{"compound": "Ta", "space_group": "Im3̄m", "system": "Ta-site Cr impurity at the mixed dislocation (b = 1/2⟨111⟩, character angle 71°), b = 1/2⟨111⟩, line direction ⟨111⟩, slip plane (110), defect spacing of 8.5 Å along the line", "method": "PBEsol", "remark": "the same calculation in r2SCAN missed its lab check", "binding energy to the dislocation (positive if they attract) [eV]": 0.70}
{"compound": "amorphous Ga-Zn oxide (Ga:Zn = 2:1)", "system": "O atom (bonded to 2 Ga and 1 Zn; 2.83 Å from the defect) at interstitial H (charge -1; as H on metal; nearest metals Ga at 1.6 Å, Ga at 2.7 Å, Zn at 3.0 Å, Zn at 3.0 Å and Ga at 3.1 Å)", "method": "LAK on r²SCAN geometries", "remark": "such values missed their lab check; a learned potential made the glass; usually not the lowest form at this charge", "quadrupole coupling C_Q of ¹⁷O [MHz]": 5.02}
{"compound": "a-InGaZnO (In:Ga:Zn = 3:1:2)", "system": "In atom (bonded to 5 O and 1 H; to 6 O without the defect; 1.97 Å from the defect) at an O vacancy holding one H (charge +1; as H on metal; the missing O was bonded to 3 In and 1 Ga; nearest metals Ga at 1.9 Å, In at 2.2 Å, In at 2.3 Å, In at 2.7 Å and Zn at 3.0 Å)", "method": "LAK on r²SCAN geometries", "remark": "such values missed their lab check, which had only other elements; a learned potential made the glass", "quadrupole coupling C_Q of ¹¹⁵In [MHz]": 218}
{"compound": "the reaction Ir(hfac)(CO)2(g) + 1/2 BH3(g) → Ir(s) + 1/2 BH2OC(CF3)(CHC(CF3)(O))(g) + 1/2 Hhfac(g) + 2 CO(g)", "system": "Hhfac: hexafluoroacetylacetone (enol), hfac: hexafluoroacetylacetonate", "method": "r²SCAN+rVV10//rev-vdW-DF2", "remark": "this method missed its lab check, putting depositions too far uphill", "electronic reaction energy [eV]": 0.39, "reaction free energy with each gas at 1 bar (200 °C) [eV]": -0.74, "reaction free energy with each gas at 1 bar (300 °C) [eV]": -0.96, "reaction free energy with each gas at 1 bar (400 °C) [eV]": -1.18}